Calculated properties

Compound; System; Theory; Remark; Result
a-HfO₂ with 6.7 F/nm²; "reaction MoO2Cl2 → MoO2Cl* + Cl* at a full inhibitor layer of (dimethylamino)trimethylsilane (bound by SiMe3(NMe2) + F* → C2H6N* + SiC3H9F; 2.5 per nm²), less one molecule per cell,, lateral cell area 1.19 nm², under 10 Pa of gas"; transition-state theory on optB88-vdW//r²SCAN+rVV10; "not checked against measurements; one patch of a glass that a learned potential made; the slab has a lower form; with estimated vibrations"; log10 of the rate constant from the adsorbed state in s⁻¹ at 400 °C 6.4
bare W(110); "reaction MoO2(acac)2 → C10H13MoO6* + H* (by C-H scission; MoO2(acac)2 = bis(acetylacetonato)dioxomolybdenum) at a full inhibitor layer of acetic acid (bound by AcOH → C2H3O2* + ½ H2; 7.4 per nm²), less one molecule per cell,, 1.48 nm² cell, gas at 10 Pa"; transition-state theory on optB88-vdW//r²SCAN+rVV10; "not checked against measurements; with estimated vibrations"; log10 of the rate constant from the adsorbed state in s⁻¹ at 250 °C -6.3
bare Ru(0001); "reaction [C8H18O3P]H* + HfCp(NMe2)3 → [C8H18O3P]Hf(C5H5)(NMe2)2* + HNMe2 (HfCp(NMe2)3 = (cyclopentadienyl)tris(dimethylamido)hafnium) at a full inhibitor layer of octylphosphonic acid (bound by OctPO3H2 → PC8H18O3* + ½ H2; 5.7 per nm²), 1.57 nm² cell, gas at 10 Pa"; transition-state theory on rev-vdW-DF2//r²SCAN+rVV10; "not checked against measurements; a lower path may exist; a structure isn't fully relaxed; an inhibitor lifts off the surface, over an unknown barrier; from a constrained structure, not a true saddle; with estimated vibrations"; log10 of the rate constant from the adsorbed state in s⁻¹ at 250 °C -102.2
a-SiO₂ with 4.1 F/nm²; reaction F* + Hf(MeCp)2Me(OMe) → Me* + Hf(MeCp)2F(OMe) (Hf(MeCp)2Me(OMe) = methoxo(methyl)bis(methylcyclopentadienyl)hafnium), lateral cell area 1.45 nm², under 10 Pa of gas; transition-state theory on HSE06-D3(BJ)//r²SCAN+rVV10; "r2SCAN+rVV10 missed its lab check on sticking probabilities; a lower path may exist; one patch of a glass that a learned potential made; the adsorbed molecule has a nearly broken bond; the slab has a lower form; with estimated vibrations"; log10 of the rate constant from the adsorbed state in s⁻¹ at 250 °C 1.0
TiN(111), with a full layer of O in the places of the next N, and H on one O in three, carrying the product of Ru(chd)(CO)3 → Ru(chd)(CO)2* + CO; reaction Ru(chd)(CO)2* + H2 → RuH(chd)(CO)2* + H* (with that H on an atom that held the fragment), lateral cell area 0.93 nm², under 10 Pa of gas; transition-state theory on optB88-vdW//r²SCAN+rVV10; "not checked against measurements; with estimated vibrations"; log10 of the rate constant from the adsorbed state in s⁻¹ at 250 °C 4.6
bare Cu(111); "reaction HfCp2Me2 → Hf(C5H5)2Me* + Me* (HfCp2Me2 = bis(cyclopentadienyl)dimethylhafnium) at a full inhibitor layer of acetic acid (bound by AcOH → C2H3O2* + ½ H2; 6.7 per nm²), less one molecule per cell,, 1.48 nm² cell, gas at 10 Pa"; transition-state theory on optB88-vdW//r²SCAN+rVV10; "not checked against measurements; an unconfirmed saddle; the inhibitors move aside, over an unknown barrier; with estimated vibrations"; log10 of the rate constant from the adsorbed state in s⁻¹ at 250 °C -3.2